DFT results

Q: What does DFT (r2SCAN) give for cubic ZnInF₃ [Pm-3m]?
A: The upper limit of the phonon spectrum is 477 cm^-1, the highest zone-center longitudinal optical phonon frequency is 406 cm^-1, the mean vibrational frequency is 173 cm^-1, the Debye temperature θ_D from the average phonon frequency is 332 K, the maximum phonon gap is 10 cm^-1 and the zero-point vibrational energy (ZPVE) is 32.1 meV/atom.

Q: What does DFT (r2SCAN) give for ZrPdGe [Pnma] (remark: may be too low, without LO-TO splitting)?
A: The upper limit of the phonon spectrum is 256 cm^-1.

Task: estimate the DFT (r2SCAN) result for monoclinic LaTa(PO₄)₂(SO₄) [Cc].
Answer: upper limit of the phonon spectrum 1311 cm^-1, mean vibrational frequency 488 cm^-1, Debye temperature θ_D from the average phonon frequency 936 K, maximum phonon gap 175 cm^-1, zero-point vibrational energy (ZPVE) 90.8 meV/atom and mass-specific isochoric heat capacity at 298 K 0.458 J g⁻¹ K⁻¹

Q: What does r²SCAN+rVV10 give for orthorhombic Ca₂GeS₄ [Pnma]?
A: The upper limit of the phonon spectrum is 439 cm^-1, the highest zone-center longitudinal optical phonon frequency is 439 cm^-1, the mean vibrational frequency is 215 cm^-1, the Debye temperature θ_D from the average phonon frequency is 413 K, the maximum phonon gap is 51 cm^-1 and the zero-point vibrational energy (ZPVE) is 40.1 meV/atom.

Q: What does DFT (r2SCAN) give for LaNi2Al5 [Immm]?
A: The upper limit of the phonon spectrum is 449 cm^-1, the mean vibrational frequency is 227 cm^-1, the Debye temperature θ_D from the average phonon frequency is 436 K, the maximum phonon gap is 54 cm^-1, the zero-point vibrational energy (ZPVE) is 42.3 meV/atom and the mass-specific isochoric heat capacity at 298 K is 0.456 J g⁻¹ K⁻¹.

Q: What does DFT (r2SCAN) give for Ag2BeGeS4 [I-4]?
A: The upper limit of the phonon spectrum is 542 cm^-1, the highest zone-center longitudinal optical phonon frequency is 542 cm^-1, the mean vibrational frequency is 232 cm^-1, the Debye temperature θ_D from the average phonon frequency is 446 K, the maximum phonon gap is 67 cm^-1 and the zero-point vibrational energy (ZPVE) is 43.2 meV/atom.

Q: What does r²SCAN+rVV10 give for CdI2-type hafnium(IV) telluride (remark: may be too low, without LO-TO splitting)?
A: The upper limit of the phonon spectrum is 189 cm^-1.

Task: estimate the DFT (r2SCAN) result for orthorhombic silver(III) fluoride [Pnma].
Answer: upper limit of the phonon spectrum 555 cm^-1, highest zone-center longitudinal optical phonon frequency 555 cm^-1, mean vibrational frequency 240 cm^-1, Debye temperature θ_D from the average phonon frequency 460 K, maximum phonon gap 56 cm^-1 and zero-point vibrational energy (ZPVE) 44.6 meV/atom

Task: estimate the r²SCAN+U result for rhombohedral SrFe₃(CO₃)₄ [R3] (remark: has imaginary modes; may be too low, without LO-TO splitting).
Answer: upper limit of the phonon spectrum 1595 cm^-1

Task: estimate the DFT (r2SCAN) result for alpha-europium(II) metaborate.
Answer: upper limit of the phonon spectrum 1575 cm^-1, mean vibrational frequency 563 cm^-1, Debye temperature θ_D from the average phonon frequency 1081 K, maximum phonon gap 74 cm^-1, zero-point vibrational energy (ZPVE) 104.8 meV/atom and mass-specific isochoric heat capacity at 298 K 0.447 J g⁻¹ K⁻¹

Q: What does r²SCAN+rVV10 give for orthorhombic RbAlSe₂ [Fddd]?
A: The upper limit of the phonon spectrum is 456 cm^-1, the mean vibrational frequency is 160 cm^-1, the Debye temperature θ_D from the average phonon frequency is 307 K, the maximum phonon gap is 77 cm^-1, the zero-point vibrational energy (ZPVE) is 29.8 meV/atom and the mass-specific isochoric heat capacity at 298 K is 0.342 J g⁻¹ K⁻¹.

Task: estimate the r²SCAN+U result for triclinic La₅Mo₂O₁₂ [P1].
Answer: upper limit of the phonon spectrum 730 cm^-1, mean vibrational frequency 303 cm^-1, Debye temperature θ_D from the average phonon frequency 582 K, maximum phonon gap 16 cm^-1, zero-point vibrational energy (ZPVE) 56.4 meV/atom and mass-specific isochoric heat capacity at 298 K 0.359 J g⁻¹ K⁻¹

Task: estimate the r²SCAN+rVV10 result for ScCl3 [R-3].
Answer: upper limit of the phonon spectrum 398 cm^-1, highest zone-center longitudinal optical phonon frequency 397 cm^-1, mean vibrational frequency 191 cm^-1, Debye temperature θ_D from the average phonon frequency 367 K, maximum phonon gap 17 cm^-1 and zero-point vibrational energy (ZPVE) 35.6 meV/atom

Task: estimate the r²SCAN+U result for AgCuCrF6 [C2/c].
Answer: upper limit of the phonon spectrum 596 cm^-1, highest zone-center longitudinal optical phonon frequency 596 cm^-1, mean vibrational frequency 266 cm^-1, Debye temperature θ_D from the average phonon frequency 511 K, maximum phonon gap 73 cm^-1 and zero-point vibrational energy (ZPVE) 49.5 meV/atom

Q: What does DFT (r2SCAN) give for hexagonal Ni₂ZrSb [P6₃/mmc]?
A: The upper limit of the phonon spectrum is 239 cm^-1, the mean vibrational frequency is 156 cm^-1, the Debye temperature θ_D from the average phonon frequency is 299 K, the maximum phonon gap is 16 cm^-1, the zero-point vibrational energy (ZPVE) is 29.0 meV/atom and the mass-specific isochoric heat capacity at 298 K is 0.287 J g⁻¹ K⁻¹.

Task: estimate the r²SCAN+rVV10 result for rhombohedral yttrium triiodide [R-3].
Answer: upper limit of the phonon spectrum 209 cm^-1, highest zone-center longitudinal optical phonon frequency 209 cm^-1, mean vibrational frequency 91 cm^-1, Debye temperature θ_D from the average phonon frequency 175 K, maximum phonon gap 17 cm^-1 and zero-point vibrational energy (ZPVE) 17.0 meV/atom

Q: What does DFT (r2SCAN) give for monoclinic strontium pyrotantalate [C2/m]?
A: The upper limit of the phonon spectrum is 922 cm^-1, the highest zone-center longitudinal optical phonon frequency is 918 cm^-1, the mean vibrational frequency is 334 cm^-1, the Debye temperature θ_D from the average phonon frequency is 642 K, the maximum phonon gap is 169 cm^-1 and the zero-point vibrational energy (ZPVE) is 62.2 meV/atom.

Task: estimate the DFT (r2SCAN) result for rhombohedral MgSi(BO₃)₂ [R-3].
Answer: upper limit of the phonon spectrum 1457 cm^-1, highest zone-center longitudinal optical phonon frequency 1457 cm^-1, mean vibrational frequency 616 cm^-1, Debye temperature θ_D from the average phonon frequency 1182 K, maximum phonon gap 251 cm^-1 and zero-point vibrational energy (ZPVE) 114.6 meV/atom

Q: What does DFT (r2SCAN) give for monoclinic CsCrP₂S₇ [C2]?
A: The upper limit of the phonon spectrum is 626 cm^-1, the highest zone-center longitudinal optical phonon frequency is 615 cm^-1, the mean vibrational frequency is 254 cm^-1, the Debye temperature θ_D from the average phonon frequency is 488 K, the maximum phonon gap is 57 cm^-1 and the zero-point vibrational energy (ZPVE) is 47.3 meV/atom.

Q: What does r²SCAN+rVV10 give for rhombohedral NH₄(HF)₃F [R3c]?
A: The upper limit of the phonon spectrum is 3433 cm^-1, the highest zone-center longitudinal optical phonon frequency is 3433 cm^-1, the mean vibrational frequency is 1108 cm^-1, the Debye temperature θ_D from the average phonon frequency is 2126 K, the maximum phonon gap is 1066 cm^-1 and the zero-point vibrational energy (ZPVE) is 206.1 meV/atom.

Task: estimate the DFT (r2SCAN) result for cubic Sc₂Ni [Fd-3m].
Answer: upper limit of the phonon spectrum 285 cm^-1, mean vibrational frequency 165 cm^-1, Debye temperature θ_D from the average phonon frequency 317 K, maximum phonon gap 0 cm^-1, zero-point vibrational energy (ZPVE) 30.8 meV/atom and mass-specific isochoric heat capacity at 298 K 0.474 J g⁻¹ K⁻¹
In experiments on it, the Debye temperature is 352 K (fcc, calorimetric, extrapolated to 0 K).

Task: estimate the r²SCAN+rVV10 result for tetragonal cuprous aluminum tetrabromide [P-42c].
Answer: upper limit of the phonon spectrum 415 cm^-1, highest zone-center longitudinal optical phonon frequency 414 cm^-1, mean vibrational frequency 148 cm^-1, Debye temperature θ_D from the average phonon frequency 284 K, maximum phonon gap 164 cm^-1 and zero-point vibrational energy (ZPVE) 27.5 meV/atom

Task: estimate the DFT (r2SCAN) result for trirutile lithium hexafluorogermanate.
Answer: upper limit of the phonon spectrum 686 cm^-1, highest zone-center longitudinal optical phonon frequency 686 cm^-1, mean vibrational frequency 336 cm^-1, Debye temperature θ_D from the average phonon frequency 644 K, maximum phonon gap 32 cm^-1 and zero-point vibrational energy (ZPVE) 62.4 meV/atom

Q: What does DFT (r2SCAN) give for cubic disilver chromate [Fd-3m]?
A: The upper limit of the phonon spectrum is 902 cm^-1, the highest zone-center longitudinal optical phonon frequency is 902 cm^-1, the mean vibrational frequency is 310 cm^-1, the Debye temperature θ_D from the average phonon frequency is 594 K, the maximum phonon gap is 419 cm^-1 and the zero-point vibrational energy (ZPVE) is 57.6 meV/atom.